Computed values

At the r²SCAN ΔSCF on r²SCAN+rVV10 geometries level, an F atom (bonded to C; F-C 1.39 Å; one of 3 alike) of intact adsorbed hexafluorobutadiene on clean (0001) surface of β-Si$_{3}$N$_{4}$ (coverage 0.67 per nm²) (remark: its lab check passed, but had no case like this; the surface is metastable, as it has a lower form; at best metastable, as a reacted form is lower) shows a core-level F 1s binding energy (from the vacuum level of the adsorbate-free surface, calibrated to one measured line) of 692.11 eV.

According to r²SCAN on HSE06 geometries, an Ir interstitial (Ir$_{i}$) in α-quartz SiO$_{2}$ (space group P3$_{2}$21) (charge 0, spin 1/2, about C1 symmetry, nucleus: Si with 4 O at 1.64 to 2.03 Å and 1 Ir at 2.25 Å, 2.25 Å from the atom with the most spin) (remark: the isotropic part lacks core polarization) has an isotropic ²⁹Si hyperfine coupling a of 31.9 MHz and an axial ²⁹Si hyperfine coupling b (A∥ = a + 2b) of 0.75 MHz.

According to r²SCAN+rVV10, a surface O atom (bonded to Ga, and to Mo of the adsorbate; 0.2 Å above the adsorbate-free surface's top heavy atom) beside intact adsorbed MoO2Cl2 on bare β-Ga2O3(010) (coverage 0.73 per nm²) (remark: the surface is metastable, as it has a lower form; at best metastable, as a reacted form is lower) has a bond length O-Ga of 1.85 Å and a bond length O-Mo (to the adsorbate) of 1.88 Å.

According to PBEsol ΔSCF on HSE06 geometries, a Ge atom (bonded to 1 F at 1.75 Å, 1 Si at 2.45 Å and 2 Ge at 2.47 to 2.50 Å; bonded to the added F; 0.5 Å into the Si0.25Ge0.75 from the interface) at a Ge dangling bond (backed by two Ge and one Si) with added F (charge 0; 0.2 Å into the amorphous SiO2 from the interface) in a stack of SiO$_{2}$ on unstrained Si$_{0.25}$Ge$_{0.75}$(001) (remark: atoms' shifts narrowly missed their lab check; one small model of the interface; the alloy is an ordered stand-in) has a core-level Ge 2p binding-energy shift (relative to the mean line inside the Si0.25Ge0.75 without the defect) of 0.71 eV, an initial-state part of the Ge 2p shift (relative to the mean line inside the Si0.25Ge0.75 without the defect) of 0.29 eV and a final-state (screening) part of the Ge 2p shift (relative to the mean line inside the Si0.25Ge0.75 without the defect) of 0.42 eV.

At the HSE06 ΔSCF on r²SCAN geometries level, an O atom (neighbours Zn at 1.97 Å (which has 4 O), Zn at 1.97 Å (4 O), Zn at 2.03 Å (5 O), In at 2.26 Å (6 O); 3.99 Å from the defect) at an O vacancy holding one H (charge -1; as H on metal; the missing O was bonded to 4 In; nearest metals In at 1.5 Å, In at 2.1 Å, In at 2.2 Å, In at 2.5 Å and Zn at 3.7 Å) in non-crystalline In–Ga–Zn oxide with [In]:[Ga]:[Zn] = 5:1:6 (remark: not checked against measurements; a learned potential made the glass; it may ionize in a larger cell; metals trap two of the electrons, and in HSE06 such forms are almost never as stable as charge +1; without the cell's charged background, about 0.2 eV higher per unit of positive charge) shows a core-level O 1s binding-energy shift (relative to its element's mean in the defect-free film) of -0.21 eV.

At the RPBE//rev-vdW-DF2 level, the reaction Cu(P(CH3)3)Cp(g) + 5/18 Al(C2H5)3(g) → Cu(s) + 5/18 Al(C2H5)2Cp(g) + 5/6 CpH(g) + P(CH3)3(g) (remark: this method missed its lab check, putting depositions too far uphill) shows an electronic reaction energy of -0.12 eV, a reaction free energy with each gas at 1 bar (200 °C) of -0.66 eV, a reaction free energy with each gas at 1 bar (300 °C) of -0.75 eV and a reaction free energy with each gas at 1 bar (400 °C) of -0.85 eV.

According to r²SCAN on HSE06 geometries, the Sn–Cu complex (Sn$_{Hf}$–Cu$_{i}$) in monoclinic HfO$_{2}$ (space group P2$_{1}$/c) (charge 0, spin 1/2, about C1 symmetry, nucleus: O with 3 Hf at 2.12 to 2.26 Å and 1 Sn at 2.21 Å, 2.21 Å from the atom with the most spin) (remark: this charge is never the stable one) has a quadrupole coupling eQVzz/h of ¹⁷O of -1.97 MHz and a net spin on the atom (in its Voronoi cell) of 0.052 electrons.

At the PBEsol on rescaled r²SCAN geometries level, one additional C atom incorporated in an amorphous Ir$_{45}$Ta$_{55}$ matrix (mean over cells, without zero-point energy) (remark: not checked against measurements; a learned potential made the glass) shows a solution energy at the most stable site (per atom, from diamond) of -1.42 eV.

At the ωB97M-V//ωB97X-D3(BJ) level, gaseous Y(iPr-fmd)3 (name: tris(N,N'-diisopropylformamidinato)yttrium) (remark: not checked against measurements) shows a vertical ionization energy of 7.21 eV and an adiabatic ionization energy of 6.81 eV.

According to ωB97X-D3(BJ), the gas-phase protolysis Ru(dmpd)2 + N2H4 → Ru(NH2NH)(dmpd) + Hdmpd (Hdmpd: 2,4-dimethyl-1,3-pentadiene, dmpd: 2,4-dimethylpentadienyl) has a reaction entropy at 298 K and 1 bar of 69.5 J/(mol K) and a zero-point contribution to the reaction enthalpy of -6.5 kJ/mol.

At the LDA level, a (111)-stacked superlattice of perovskite-structured CaTiO$_{3}$ and CaZrO$_{3}$ (3 and 1 cation planes in turn, stress-free, space group P21/c, pseudocubic axes a ≤ b ≤ c) (remark: the same calculation in r2SCAN+rVV10 missed its lab check) shows a soft-mode frequency along a of 109 cm-1, a soft-mode frequency along b of 130 cm-1, a soft-mode frequency along c of 130 cm-1, a soft-mode share of the ionic permittivity along a of 0.18, a soft-mode share of the ionic permittivity along b of 0.25 and a soft-mode share of the ionic permittivity along c of 0.25.

According to PBEsol on r²SCAN geometries, Ru-site Cd (Cd$_{Ru}$) in cubic RuTi (space group Pm$\bar{3}$m) (rich limits set by the pure elements or spontaneous vacancies, ignoring other compounds) (remark: not checked against measurements) has a solution energy (Ru-rich, Cd from bulk Cd) of 2.45 eV and a solution energy (Ti-rich, Cd from bulk Cd) of 0.94 eV.

According to r²SCAN+rVV10//rev-vdW-DF2, chd* → cyclo[CH$_{2}$CHCHCHCHCH]* + H* on Ru(0001) with 2.9 PF$_{3}$ nm⁻² preadsorbed (1.02 nm² cell, chd: 1,3-cyclohexadiene) (remark: the same calculation in rev-vdW-DF2 missed its lab check on clean surfaces' barriers; any barrier to entering the layer is left out) has an energy of the transition state relative to the gas-phase reactant of -2.76 eV.

At the PBE0-D3(BJ)//ωB97X-D3(BJ) level, the gas-phase ion-pair formation e⁻ + AsH(OiPr)2 → As(OiPr)2⁺ + H⁻ + e⁻ (remark: not checked against measurements) shows a thermochemical threshold energy at 0 K of 8.82 eV.

At the optB88-vdW//rev-vdW-DF2 level, surface-bound NH$_{3}$ on the (100) facet of iridium (1.19 nm² cell) shows a mean adsorption energy per adsorbate (negative if bound) (0.8 per nm²) of -1.37 eV, a mean adsorption energy per adsorbate (negative if bound) (3.4 per nm²) of -1.14 eV, a mean adsorption energy per adsorbate (negative if bound) (5.0 per nm²) of -0.93 eV and a mean adsorption energy per adsorbate (negative if bound) (6.7 per nm²) of -0.75 eV.

At the r2SCAN level, a Ga atom (with a share of the trapped electrons; neighbours O at 1.87, 1.97 and 2.02 Å; nearest metal Ga at 2.54 Å; 1.78 Å from the defect) at an O vacancy holding one H (charge -1; as H on metal; the missing O was bonded to 2 Ga and 1 Zn; nearest metals Ga at 1.4 Å, Ga at 1.8 Å, Zn at 2.8 Å, Ga at 3.2 Å and Ga at 3.3 Å) in amorphous gallium zinc oxide with an atomic Ga:Zn ratio of 5:1 (remark: such values missed their lab check; a learned potential made the glass; metals trap two of the electrons; the sign means little, as η is near 1) shows a quadrupole coupling C_Q of ⁷¹Ga of -23.9 MHz and a field-gradient asymmetry η of 0.90.

According to r²SCAN+rVV10, GaN(10$\bar{1}$0) from a bare start, with 4.1 N per nm² substituted, each by 3 Br (0.99 nm² cell) (remark: a rebuilt layer, which a real surface needn't reach) has a mean Bader charge before the modification (surface Ga bonded to 1 Br of the added atoms) of 1.62 e, a mean Bader charge after the modification (surface Ga bonded to 1 Br of the added atoms) of 1.60 e, a mean length of the intact back bonds to N before the modification (surface Ga bonded to 1 Br of the added atoms) of 1.918 Å and a mean length of the intact back bonds to N after the modification (surface Ga bonded to 1 Br of the added atoms) of 1.910 Å.

At the HSE06 level, the F–Sr complex (F$_{O}$–Sr$_{La}$) in A-type La$_{2}$O$_{3}$ (in its lowest form at each charge) (remark: the pair may not be bound; not checked against measurements) shows a relaxation volume (charge -2, Fermi level at the valence band top) of 7.6 Å³, a relaxation volume (charge -2, Fermi level at the conduction band bottom) of 5.9 Å³, a slope of the formation energy with tensile biaxial strain in the (001) plane (charge -2, Fermi level at the valence band top) of -147 meV/%, a slope of the formation energy with tensile strain under uniaxial stress along [100] (charge -2, Fermi level at the valence band top, minimum over orientations) of -26 meV/% and a slope of the formation energy with tensile strain under uniaxial stress along [100] (charge -2, Fermi level at the valence band top, maximum over orientations) of -24 meV/%.

At the r²SCAN+rVV10 level, SiMe2Cl2 adsorbed on bare monoclinic ZrO2(-111) (coverage 0.75 per nm², intact) (remark: at best metastable, as a reacted form is lower in r2SCAN+rVV10) shows a deformation energy of the surface of 0.09 eV, a deformation energy of the adsorbate of 0.09 eV, an interaction energy of the deformed adsorbate and surface of -1.05 eV and a nonlocal dispersion term of the adsorption energy of -0.44 eV.

At the r²SCAN-D4//ωB97X-D3(BJ) level, RuF5 + (CH3)3CNH2 → Ru((CH3)3CNH)F4 + HF (protonolysis, gas phase) (remark: the same calculation in ωB97M-V missed its lab check on transition metals' reaction enthalpies) shows a reaction enthalpy at 298 K of -103.8 kJ/mol.

At the ωB97M-V/SMD//B3LYP-D4 level, the Ge-Ge bond oxidation of Ge(GeH$_{3}$)$_{3}$-GeH$_{3}$ (germanium cluster model) by H$_{2}$O$_{2}$ with HCl in aqueous solution (3 further explicit waters, etchant at 1 mol/L, its parts already together, one-step oxidation) (remark: this method missed its lab check) shows a Gibbs energy of the reactant complex relative to the separated reactants (25 °C) of 23.1 kJ/mol and a Gibbs energy of the product complex relative to the separated reactants (25 °C) of -328.7 kJ/mol.

According to RPBE//r²SCAN+rVV10, the etch step (*Ge)(*Si)GeF2 + HF(g) → (*Si)GeF3 + *GeH (HF breaking the Ge-Ge back bond; once the site has reacted with 1 F2) on (2×1)-reconstructed Si$_{0.5}$Ge$_{0.5}$(100) surface with each dimer atom terminated by one fluorine atom (at the Ge that starts bonded to F at 1.72, F at 1.78, Si at 2.40 and Ge at 2.43 Å, whose 2.43 Å bond breaks, 1.22 nm² cell) (remark: not checked against measurements; one random arrangement of the alloy) has an adsorption energy before reaction (negative if bound) of -0.09 eV and a reaction energy (from the separated reactants to the product) of 0.51 eV.

At the r²SCAN+rVV10 level, the band of the Ga-O stretch of OH bonded to Ga (one mode per cell) at the reacting site before the step O-H* + O-SiH3* → (O)2SiH2* + H2 (earlier: SiH3(NiPr2) binds at O-H and loses NiPr2 as HNiPr2) on InGaZnO$_{4}$ (amorphous, surface OH: 6.9 nm⁻²) (1.2 nm² cell) (remark: one small patch, and a learned potential made the glass) shows a mean length of the stretching bonds of 1.821 Å and a Cartesian force constant between the bond's two atoms (along the bond) of 16.7 eV/Å².

At the RPBE//rev-vdW-DF2 level, AlH(CH$_{3}$)Cl adsorbed on the Al-terminated Ni$_{2}$Al$_{3}$(10$\bar{1}$1) surface (remark: the same calculation in rev-vdW-DF2 missed its lab check on binding energies) shows a harmonic free energy of adsorption at 10 Pa (200 °C) of -0.38 eV, a harmonic free energy of adsorption at 10 Pa (300 °C) of -0.12 eV and a harmonic free energy of adsorption at 10 Pa (400 °C) of 0.15 eV.

According to optB88-vdW on rev-vdW-DF2 geometries, an ordered monolayer of the thiol C4H10S (R-SH → RS* + ½ H2, R = butyl) on bare CoSi2(111), ending in a Si-Co-Si trilayer (remark: this kind of calculation missed its lab check) has a packing density with the lowest energy per molecule (out of 3.28, 4.1 and 5.47) of 3.28 molecules/nm².

At the r2SCAN level, the interface of SiO$_{2}$ on Si$_{0.5}$Ge$_{0.5}$(001) (strained to match Si) with a nearby Si dangling bond whose three back bonds go to Ge, O and Si (0.7 Å into the Si0.5Ge0.5 from interface 2, total charge 0, reaction: Si-H + HF → Si-F + H2) (remark: one path at one site in one model; not checked against measurements) shows a forward barrier of 1.20 eV.

At the r²SCAN on HSE06 geometries level, the C–Y complex (C$_{N}$–Y$_{Al}$) in wurtzite AlN (charge 0, spin 1/2, about C3v symmetry, nucleus: Al with 3 N at 1.88 to 1.89 Å and 1 C at 1.94 Å, 1.94 Å from the atom with the most spin, mean of 3 alike) shows a quadrupole coupling eQVzz/h of ²⁷Al of -3.03 MHz and a net spin on the atom (in its Voronoi cell) of 0.003 electrons.

At the RPBE on rescaled r²SCAN geometries level, cleavage along a (100) plane doped with Hf at Ti sites in cubic TiN (space group Fm$\bar{3}$m) (2.79 Hf per nm² or 1 per 4 primitive cells of the plane, neutral cell, cut between atomic planes 2.12 Å apart, with Ti and N outermost on both sides) (remark: not checked against measurements) shows a change in the relaxed work of separation per Hf atom (its segregation energy from the crystal to the new surface, negative if it embrittles) of -0.35 eV, a relative change in the relaxed work of separation (from the pure crystal's) of -7.6 % and a relaxed work of separation (both faces together) of 1.889 J/m².

At the rev-vdW-DF2 level, an overlayer of CH$_{3}$ on Al-terminated NiAl(100) (1.0 nm² cell) (remark: a forced packing, past saturation) shows a work function (12.1 per nm²) of 5.02 eV and a mean Bader charge per adsorbate (12.1 per nm²) of -0.67 e.

According to RPBE on rescaled r²SCAN geometries, the Mo-N pair (Mo on Al's site and interstitial N) in Al (space group Fm-3m) (108-site supercell, 3.50 Å apart, sharing 2 host neighbours, N beside 4 Al) (remark: not checked against measurements; the interaction reaches far, so further shells and periodic images may matter; may not be converged with the k-mesh) has a binding energy (positive if they attract) of -0.115 eV.

According to r²SCAN+rVV10, Se-site Bi (Bi$_{Se}$) in 2H-MoSe$_{2}$ (space group P6$_{3}$/mmc) has a unpaired electrons (charge 0) of 1, a unpaired electrons (charge -1) of 0.0 and a local moment on the Bi atom (charge 0, in its PAW sphere) of 0.16 μB.

According to LAK ΔSCF on r²SCAN geometries, an O atom (neighbours In at 2.07 Å (which has 5 O), In at 2.15 Å (6 O), In at 2.18 Å (6 O); 2.62 Å from the defect) at an O vacancy holding one H (charge -1; as H on metal; the missing O was bonded to 4 In; nearest metals In at 1.7 Å, In at 2.4 Å, In at 2.4 Å, In at 2.8 Å and Zn at 3.4 Å) in amorphous indium zinc oxide with an atomic In:Zn ratio of 5:1 (remark: not checked against measurements; a learned potential made the glass; metals trap two of the electrons, and in HSE06 such forms are almost never as stable as charge +1; without the cell's charged background, about 0.2 eV higher per unit of positive charge) has a core-level O 1s binding-energy shift (relative to its element's mean in the defect-free film) of -0.52 eV.